| Formula | Symmetry | Case | Functional | Electron affinity [eV] |
|---|---|---|---|---|
| In2AlSb3 | P3m1 | (11-20) surface, 6.8 Å film | GGA-PBE | 4.4 |